DFT results

amorphous SiO2 with 4.1 OH per nm², reaction [C7H5O2]* + MoCl5 → Cl* + [C7H5O2]MoCl4 at a full inhibitor layer of benzoic acid (bound by PhCOOH + OH* → C7H5O2* + H2O; 3.4 per nm²), 1.45 nm² cell, gas at 10 Pa / transition-state theory on r2SCAN+rVV10 (remark: not checked against measurements; one patch of a glass that a learned potential made; the slab has a lower form; with estimated vibrations) / Arrhenius activation energy for reaction from the adsorbed state (400 °C) 2.15 eV / log10(A / s⁻¹) for the reaction from the adsorbed state at 400 °C 12.2 / log10 k_fwd (k_fwd in s⁻¹, adsorbed reactant) at 400 °C -3.9 / base-10 logarithm of the reverse rate coefficient in s⁻¹ at 400 °C -5.9 / Ea for desorption of the gaseous product (Arrhenius, 400 °C) 0.90 eV / log10 of the prefactor of desorption of the gaseous product in s⁻¹ at 400 °C 18.6
clean Cu(111), reaction [C2H3O2]* + Ru(chd)(CO)3 → [C2H3O2]Ru(chd)(CO)2* + CO (Ru(chd)(CO)3 = tricarbonyl(1,3-cyclohexadiene)ruthenium) at a full inhibitor layer of acetic acid (bound by AcOH → C2H3O2* + ½ H2; 6.7 per nm²), less one molecule per cell,, 1.48 nm² cell, gas at 10 Pa / transition-state theory on optB88-vdW//r2SCAN+rVV10 (remark: not checked against measurements; an unconfirmed saddle; with estimated vibrations) / Arrhenius activation energy for reaction from the adsorbed state (250 °C) 1.95 eV / log10 k_fwd (k_fwd in s⁻¹, adsorbed reactant) at 250 °C -6.3 / base-10 logarithm of the reverse rate coefficient in s⁻¹ at 250 °C 9.4 / base-10 logarithm of the reactive sticking coefficient, 250 °C -17.8
a-HfO2 with an OH site density of 6.7 sites/nm², reaction [C6H6N]* + HfCpCl3 → Cl* + [C6H6N]Hf(C5H5)Cl2 (HfCpCl3 = trichloro(cyclopentadienyl)hafnium) at a full inhibitor layer of aniline (bound by aniline + OH* → C6H6N* + H2O; 4.2 per nm²), less one molecule per cell,, 1.19 nm² cell, gas at 10 Pa / transition-state theory on ωB97M-V//r2SCAN+rVV10 (remark: not checked against measurements; from a constrained structure, not a true saddle; one patch of a glass that a learned potential made; with estimated vibrations) / Arrhenius activation energy for reaction from the adsorbed state (250 °C) 0.73 eV / log10 k_fwd (k_fwd in s⁻¹, adsorbed reactant) at 250 °C 4.9 / base-10 logarithm of the reactive sticking coefficient, 250 °C -4.8
bare W(110), reaction [C4H9S]* + W(CO)6 → [C4H9S]W(CO)5* + CO at a full inhibitor layer of butanethiol (bound by BuSH → C4H9S* + ½ H2; 6.1 per nm²), less one molecule per cell,, 1.48 nm² cell, gas at 10 Pa / transition-state theory on optB88-vdW//r2SCAN+rVV10 (remark: not checked against measurements; from a constrained structure, not a true saddle; the reference layer relaxed to a lower form; the top may be a constrained point on the way into the layer; with estimated vibrations) / Arrhenius activation energy for reaction from the adsorbed state (250 °C) 1.92 eV / log10 k_fwd (k_fwd in s⁻¹, adsorbed reactant) at 250 °C -9.4 / base-10 logarithm of the reactive sticking coefficient, 250 °C -20.0
clean Ru(0001), reaction Ru(tmm)(CO)3 → C7H5O3Ru* + H* (by C-H scission; Ru(tmm)(CO)3 = tricarbonyl(trimethylenemethane)ruthenium) at a full inhibitor layer of benzenethiol (bound by PhSH → C6H5S* + ½ H2; 1.9 per nm²), 1.57 nm² cell, gas at 10 Pa / transition-state theory on r2SCAN+rVV10 (remark: not checked against measurements; the inhibitors move aside, over an unknown barrier; the top may be a constrained point on the way into the layer; with estimated vibrations) / Arrhenius activation energy for reaction from the adsorbed state (250 °C) 1.04 eV / log10(A / s⁻¹) for the reaction from the adsorbed state at 250 °C 12.5 / log10 k_fwd (k_fwd in s⁻¹, adsorbed reactant) at 250 °C 2.4 / base-10 logarithm of the reverse rate coefficient in s⁻¹ at 250 °C 4.0 / base-10 logarithm of the reactive sticking coefficient, 250 °C -10.1
TiN(111) with NH adsorbed at full coverage in the would-be N positions of the next layer, reaction Mo(CO)6 → Mo(CO)5* + CO, 0.93 nm² cell, gas at 10 Pa / transition-state theory on rev-vdW-DF2//r2SCAN+rVV10 (remark: this method missed its lab check on sticking probabilities; a lower path may exist) / Arrhenius activation energy for reaction from the adsorbed state (250 °C) 1.28 eV / log10 k_fwd (k_fwd in s⁻¹, adsorbed reactant) at 250 °C 1.2 / base-10 logarithm of the reverse rate coefficient in s⁻¹ at 250 °C 8.0 / base-10 logarithm of the reactive sticking coefficient, 250 °C -12.5